Calculated properties

| Compound | Space group | System | Theory | Remark | Result |
|---|---|---|---|---|---|
| gaseous AuBr2⁺ | - | singlet, rearranged, cation of: gold dibromide | r2SCAN-D4//ωB97X-D3(BJ) | a ground state's spin is unsure; the ion may have a lower form | ΔE(singlet → triplet) excluding zero-point energy -0.63 eV |
| amorphous InGaZnO4 of low density (4.75 g/cm³) | - | O atom (bonded to 2 In and 1 Ga; to 2 In and 2 Ga without the defect; 1.58 Å from the defect) at interstitial H (charge -1; as a hydroxyl; nearest metals Ga at 2.4 Å, In at 2.5 Å, In at 2.6 Å, In at 2.8 Å and Ga at 3.0 Å) | r2SCAN | not checked against measurements; a learned potential made the glass; it may ionize in a larger cell; metals trap two of the electrons, and in HSE06 such forms are almost never as stable as charge +1; without the cell's charged background, about 0.2 eV higher per unit of positive charge; with the core hole its sign may differ | initial-state chemical shift of the O 1s binding energy from its mean in the defect-free film -0.52 eV; initial-state ΔBE(O 1s) vs. the same atom without the defect -0.88 eV |
| ruthenium metal | P63/mmc, no. 194 | migration of a substitutional Cu impurity atom into a neighboring V_Ru, 2.64 Å jump with fractional vector 0.33, 0.67, 0.5 | r2SCAN + a wind-force scattering model | this method missed its lab check; the calculated sign isn't robust; its sign is often wrong in transition metals | electron-wind parameter K = ρZ_wind for I ∥ jump vector, counted negative when the wind drives the atom along the electron flow 19 μΩ·cm; electron-wind coefficient K = Z*_wind ρ for current along c (negative for a push along the electron flow) 16 μΩ·cm; electromigration wind-force coefficient K, Z*_wind·ρ, current ⊥ c (negative when the force is along the electron flow) 24 μΩ·cm |
| interstitial oxygen in a stack of amorphous Al2O3 sandwiched between W(110) electrodes | - | 2.2 Å from the electrode's outer plane at interface 1, 8.8×10¹³ per cm² | r2SCAN | one site in one model; unstable Bader basins | number of electrons donated to the metal gate by the defect, Bader partitioning -1.26; Bader charge on O -1.62 e |